compound & space group & case & functional & remark & result \\
\hline
gas-phase reaction InH2(OH) → InH + H2O & - & - & ωB97M(2)//PBE0-D3(BJ) & not checked against measurements & one-step activation enthalpy at 298 K 193.9 kJ/mol \\
initially clean Ni(100) after adsorption of 16.7 N atoms per nm² & - & reaction 1/2 N2(g) → N(surface), lateral cell area of 0.96 nm² & r2SCAN+rVV10 & this method missed its lab check; a rebuilt layer, which a real surface needn't reach; its electronic state is in doubt & coverage-averaged reaction energy, 0 → this coverage -0.33 eV; mean differential reaction energy over the coverage step from 12.5 per nm² to this coverage 0.26 eV \\
rutile (TiO2) & - & Ag_Ti center, total magnetic moment 1 μB for q = -2 and 0 μB for q = -3 & HISS & depends on the cell's size; the host also self-traps holes; such barriers missed their lab check, and real ones can be far lower & Marcus barrier for hole capture in charge state -3 0.57 eV \\
beta-Ga2O3 & C2/m & S on O's site, threefold (two octahedral Ga neighbors) O site, neutral, 1e20 defects/cm³, averaged over directions & r2SCAN + T-matrix and Boltzmann transport & this method missed its lab check & LTC at room temperature with the defect modelled solely by its mass difference ΔM 18.5 W/(m K); LTC at room temperature with the defect modelled solely by changes in interatomic force constants 17.5 W/(m K) \\
CCCCC on the Si-terminated PtSi(011) surface (axes b < a < c) & - & - & r2SCAN+rVV10//rev-vdW-DF2 & the same calculation in rev-vdW-DF2 missed its lab check & formation energy (reference species: CH4(g), H2(g)) 11.01 eV \\
low-density a-InGaZnO4 model with ρ = 4.75 g·cm⁻³ & - & O atom (bonded to 1 In and 2 Ga; 2.83 Å from the defect) at an O vacancy holding one H (charge +1; as H on metal; the missing O was bonded to 2 In, 1 Ga and 1 Zn; nearest metals Zn at 2.1 Å, Ga at 2.2 Å, In at 2.6 Å, In at 2.7 Å and Ga at 3.3 Å) & HSE06 on r2SCAN geometries & such values missed their lab check; a learned potential made the glass & ¹⁷O quadrupole coupling C_Q (eQV_zz/h) 3.62 MHz \\
the reaction Ru(chd)(CO)3* → Ru(CO)3* + chd* on Ru(0001) precovered with 3.8 NH per nm² & - & 1.59 nm² cell, chd: 1,3-cyclohexadiene & rev-vdW-DF2 & this method missed its lab check on clean surfaces' barriers; the barrier may be too high, as the path starts above the reactants' lowest state; only an estimate, as no saddle converged; the clean surface's value is doubtful & change in apparent activation energy relative to the clean surface, both measured from the gas phase 1.29 eV \\
amorphous gallium-zinc oxide (5:1 Ga:Zn) & - & O atom (bonded to 1 Ga and 2 Zn at 1.82 to 2.01 Å), quenched sample no. 1, free of defects & HSE06 on r2SCAN geometries & such values missed their lab check; a learned potential made the glass & ¹⁷O quadrupole coupling C_Q (eQV_zz/h) 6.38 MHz \\
adsorbed layer of Si atoms on Ir(211) & - & simulation cell of 1.09 nm² in the surface plane & rev-vdW-DF2 & at best metastable in rev-vdW-DF2 & Φ at 16.4 adsorbates per nm² 4.72 eV; q_Bader per adsorbate (average, 16.4 nm⁻²) 0.54 e \\
HfF4(100) with one added HfF4 unit & - & reaction HfCl3* + F* + HCl(g) → HfCl4* + HF(g) at the added Hf atom (originally bonded to 6 F), 1.52 nm² cell & HSE06-D3(BJ)//r2SCAN+rVV10 & not checked against measurements; a state may be metastable & ΔE_rxn for the ligand-uptake step 0.28 eV \\
Cl⁻ production by DEA to gas-phase RuClBr with RuBr as the neutral fragment & - & - & B2GP-PLYP-D3(BJ)//ωB97X-D3(BJ) & not checked against measurements & thermochemical reaction threshold ΔE(0 K) 0.31 eV \\
SiCl4 on amorphous Si3N4 bearing F and NH at 4.3 and 4.3 per nm², respectively & - & molecular adsorption, coverage 0.86 nm⁻² & ωB97M-V//r2SCAN+rVV10 & not checked against measurements; one small patch, and a learned potential made the glass; the surface is metastable, as it has a lower form & binding energy to the surface (negative if bound) -0.54 eV \\
a-Al2O3/a-In3GaZn2O8 interface with a nearby oxygen vacancy & - & 6.6 Å into the amorphous In3GaZn2O8 from interface 2, total charge 0, reaction: the O vacancy + H2 → 2 H on its cations & r2SCAN+rVV10 & one path at one site in one model; the H2 is bound to the site; an end point may not be fully relaxed; not checked against measurements & formation energy of the final state from the neutral site and gas-phase H2 0.53 eV \\
H-transfer step from adsorbed SiHCH3 to the Cu(111) surface, SiHCH3* → SiCH3* + H* & - & - & harmonic transition-state theory on rev-vdW-DF2 & this method missed its lab check on barriers & decadic logarithm of the forward rate coefficient in s⁻¹ at 200 °C 11.5; decadic logarithm of the forward rate coefficient in s⁻¹ at 300 °C 11.9; decadic logarithm of the forward rate coefficient in s⁻¹ at 400 °C 12.1; log10 of the backward rate constant in site⁻¹ s⁻¹ at 300 °C and unit coverages 10.7 \\
gaseous W(NO)⁻ & - & triplet, anion of: nitrosyltungsten & ωB97X-D3(BJ) & a ground state's spin is unsure & zero-point energy correction 0.177 eV \\
gas-phase reaction Si(OEt)4 + H2S → Si(OEt)3(SH) + EtOH & - & - & ωB97M(2)//PBE0-D3(BJ) & not checked against measurements & ΔH(298 K) of reaction 57.4 kJ/mol \\
gaseous Li(dmae) & - & name: (2-dimethylaminoethoxo)lithium & ωB97X-D3(BJ) & - & zero-point energy correction 3.969 eV \\
aluminum interstitial in amorphous HfO2 & - & averaged over cells with only the lowest-energy site of each counted & DFT-r2SCAN & not checked against measurements; a learned potential made the glass; charge or spin leaves the guest in some cells; a charge between them is left out, as it didn't stay on the guest & ε(1+/3+) − Ev 3.36 eV \\
gas-phase proton-transfer reaction NbBr5 + N2H4 → Nb(NH2NH)Br4 + HBr & - & - & ωB97M-V//ωB97X-D3(BJ) & this method missed its lab check on transition metals' reaction enthalpies & molar reaction enthalpy ΔrH at T = 298 K -51.1 kJ/mol; ΔG of reaction at 100 °C and 1 bar -43.1 kJ/mol; ΔG of reaction at 200 °C and 1 bar -41.6 kJ/mol; ΔG of reaction at 300 °C and 1 bar -40.3 kJ/mol; ΔG of reaction at 400 °C and 1 bar -39.2 kJ/mol \\
aqueous conversion of [Co(OH)(H2O)5]⁺ (octahedral, quartet) to [Co(OH)(H2O)4]⁺ (trigonal bipyramidal, quartet) & - & H₂O(l) used to balance the equation & PBE0-D3(BJ)/SMD//B3LYP-D4 with no outer waters & not checked against measurements & standard free energy change ΔG° at 25 °C 0.6 kJ/mol \\
amorphous In-Ga-Zn oxide (In:Ga:Zn = 3:2:1) & - & Ga atom (bonded to 4 O at 1.81 to 1.88 Å) (the higher in coupling of 2 such), defect-free, quenched sample 2 & HSE06 on r2SCAN geometries & such values missed their lab check; a learned potential made the glass & ⁷¹Ga quadrupole coupling C_Q (eQV_zz/h) 29.0 MHz \\
TiAl3 & I4/mmm & N migration by the interstitial mechanism & r2SCAN+rVV10 on rescaled r2SCAN geometries & not checked against measurements & activation energy for migration in the (001) plane neglecting zero-point energy 1.49 eV; diffusion barrier in the (001) plane with r2SCAN zero-point correction 1.48 eV \\
amorphous gallium-zinc oxide (1:5 Ga:Zn) & - & Zn atom (bonded to 4 O at 1.92 to 1.99 Å), quenched sample no. 1, free of defects & HSE06 on r2SCAN geometries & such values missed their lab check; a learned potential made the glass & ⁶⁷Zn NQCC (C_Q) 15.7 MHz \\
Si in place of Hf paired with a vacancy of O at the 180° domain wall on (010) in polar orthorhombic (Pca21) HfO2 & - & with the tetragonal pattern reversed and the polar layers in register, which is locally Pbca, charge 0, defect at (0, 0, 0) and (0.25, -0.25, -0.25) of the non-polar parent's cell, 3-fold O site, one defect per 53 Å² of wall, wall moving with oxygen crossing the cation plane & r2SCAN on r2SCAN+rVV10 geometries & not checked against measurements & activation energy for motion of an equal area of pristine domain wall 0.856 eV \\